K_Ta in a-Ta4N5, mean over sites by DFT (r2SCAN) (remark: not checked against measurements; a learned potential made the glass; only 1 site gave a value; sites were chosen for an easy hop of the host's atom) => activation barrier for a jump into an adjacent vacant Ta site 3.20 eV
W_Ta in a-Ru50Ta50, mean over sites by PBEsol on r2SCAN geometries (remark: not checked against measurements; a learned potential made the glass; only 2 sites gave a value; sites were chosen for an easy hop of the host's atom) => activation barrier for a jump into an adjacent vacant Ta site 1.34 eV
Rh_Ta in a-TaB2, mean over sites by RPBE on r2SCAN geometries (remark: not checked against measurements; a learned potential made the glass; sites were chosen for an easy hop of the host's atom) => activation barrier for a jump into an adjacent vacant Ta site 0.56 eV
Sn on Ta's site in amorphous TaN, mean over sites by DFT (r2SCAN) (remark: not checked against measurements; a learned potential made the glass; some hops don't start from their lowest state; only 2 sites gave a value; sites were chosen for an easy hop of the host's atom) => activation barrier for a jump into an adjacent vacant Ta site 1.46 eV
Sn_Ta in a-Ru37Ta37N26, mean over sites by RPBE on r2SCAN geometries (remark: not checked against measurements; a learned potential made the glass; only 1 site gave a value; sites were chosen for an easy hop of the host's atom) => activation barrier for a jump into an adjacent vacant Ta site 0.90 eV
Al on Ta's site in amorphous Ta50N32O18, mean over sites by PBEsol on r2SCAN geometries (remark: not checked against measurements; a learned potential made the glass; other atoms move most in some hops; some hops don't start from their lowest state; sites were chosen for an easy hop of the host's atom) => activation barrier for a jump into an adjacent vacant Ta site 0.71 eV, Q − Q_self for the vacancy hop, with Ta as the self-diffusing atom (barrier difference less binding) -1.13 eV
Pd on Ta's site in amorphous Ta36Si14N50, mean over sites by DFT (r2SCAN) (remark: not checked against measurements; a learned potential made the glass; the glass settled further at some sites; only 1 site gave a value; sites were chosen for an easy hop of the host's atom) => activation barrier for a jump into an adjacent vacant Ta site 0.35 eV
B on Ta's site in amorphous Ta50Si20N30, mean over sites by PBEsol on r2SCAN geometries (remark: not checked against measurements; a learned potential made the glass; sites were chosen for an easy hop of the host's atom) => activation barrier for a jump into an adjacent vacant Ta site 1.27 eV
Ag_Ta in a-Ta50Si20N30, mean over sites by PBEsol on r2SCAN geometries (remark: not checked against measurements; a learned potential made the glass; some hops end in hardly any well; only 2 sites gave a value; sites were chosen for an easy hop of the host's atom) => activation barrier for a jump into an adjacent vacant Ta site 0.58 eV, Q − Q_self for the vacancy hop, with Ta as the self-diffusing atom (barrier difference less binding) -1.75 eV
Rh_Ta in a-TaC, mean over sites by RPBE on r2SCAN geometries (remark: not checked against measurements; a learned potential made the glass; some hops don't start from their lowest state; sites were chosen for an easy hop of the host's atom) => activation barrier for a jump into an adjacent vacant Ta site 0.64 eV
W_Ta in a-Ta50Si20N30, mean over sites by DFT (r2SCAN) (remark: not checked against measurements; a learned potential made the glass; the electronic state varies in some hops; sites were chosen for an easy hop of the host's atom) => activation barrier for a jump into an adjacent vacant Ta site 1.93 eV, Q − Q_self for the vacancy hop, with Ta as the self-diffusing atom (barrier difference less binding) 0.02 eV
Ir_Ta in a-TaN, mean over sites by RPBE on r2SCAN geometries (remark: not checked against measurements; a learned potential made the glass; some hops don't start from their lowest state; sites were chosen for an easy hop of the host's atom) => activation barrier for a jump into an adjacent vacant Ta site 0.51 eV
Be_Ta in a-TaN, mean over sites by RPBE on r2SCAN geometries (remark: not checked against measurements; a learned potential made the glass; some hops don't start from their lowest state; some hops end in hardly any well; sites were chosen for an easy hop of the host's atom) => activation barrier for a jump into an adjacent vacant Ta site 0.77 eV
Sn_Ta in a-Ta36Si14N50, mean over sites by RPBE on r2SCAN geometries (remark: not checked against measurements; a learned potential made the glass; some hops don't start from their lowest state; some hops end in hardly any well; the glass settled further at some sites; only 1 site gave a value; sites were chosen for an easy hop of the host's atom) => activation barrier for a jump into an adjacent vacant Ta site 0.40 eV, Q − Q_self for the vacancy hop, with Ta as the self-diffusing atom (barrier difference less binding) -1.49 eV
Cu on Ta's site in amorphous TaB2, mean over sites by RPBE on r2SCAN geometries (remark: not checked against measurements; a learned potential made the glass; some hops end in hardly any well; sites were chosen for an easy hop of the host's atom) => activation barrier for a jump into an adjacent vacant Ta site 0.26 eV
B on Ta's site in amorphous TaN, mean over sites by DFT (r2SCAN) (remark: not checked against measurements; a learned potential made the glass; some hops don't start from their lowest state; sites were chosen for an easy hop of the host's atom) => activation barrier for a jump into an adjacent vacant Ta site 1.77 eV
W on Ta's site in amorphous Ta4N, mean over sites by PBEsol on r2SCAN geometries (remark: not checked against measurements; a learned potential made the glass; sites were chosen for an easy hop of the host's atom) => activation barrier for a jump into an adjacent vacant Ta site 1.18 eV
Si_Ta in a-Ta4N5, mean over sites by DFT (r2SCAN) (remark: not checked against measurements; a learned potential made the glass; sites were chosen for an easy hop of the host's atom) => activation barrier for a jump into an adjacent vacant Ta site 0.58 eV
Al on Ta's site in amorphous Ta4N, mean over sites by DFT (r2SCAN) (remark: not checked against measurements; a learned potential made the glass; sites were chosen for an easy hop of the host's atom) => activation barrier for a jump into an adjacent vacant Ta site 0.45 eV
Mg on Ta's site in amorphous TaC, mean over sites by DFT (r2SCAN) (remark: not checked against measurements; a learned potential made the glass; other atoms move most in some hops; some hops don't start from their lowest state; only 2 sites gave a value; sites were chosen for an easy hop of the host's atom) => activation barrier for a jump into an adjacent vacant Ta site 0.82 eV, Q − Q_self for the vacancy hop, with Ta as the self-diffusing atom (barrier difference less binding) -0.76 eV
Rh_Ta in a-Ta36Si14N50, mean over sites by PBEsol on r2SCAN geometries (remark: not checked against measurements; a learned potential made the glass; only 1 site gave a value; sites were chosen for an easy hop of the host's atom) => activation barrier for a jump into an adjacent vacant Ta site 1.29 eV
Mg_Ta in a-TaN, mean over sites by PBEsol on r2SCAN geometries (remark: not checked against measurements; a learned potential made the glass; some hops end in hardly any well; sites were chosen for an easy hop of the host's atom) => activation barrier for a jump into an adjacent vacant Ta site 0.29 eV
Cu on Ta's site in amorphous Ta50Si20N30, mean over sites by DFT (r2SCAN) (remark: not checked against measurements; a learned potential made the glass; some hops end in hardly any well; sites were chosen for an easy hop of the host's atom) => activation barrier for a jump into an adjacent vacant Ta site 0.45 eV, Q − Q_self for the vacancy hop, with Ta as the self-diffusing atom (barrier difference less binding) -1.45 eV
Ag_Ta in a-Ta4N, mean over sites by PBEsol on r2SCAN geometries (remark: not checked against measurements; a learned potential made the glass; only 2 sites gave a value; sites were chosen for an easy hop of the host's atom) => activation barrier for a jump into an adjacent vacant Ta site 0.93 eV, Q − Q_self for the vacancy hop, with Ta as the self-diffusing atom (barrier difference less binding) -0.13 eV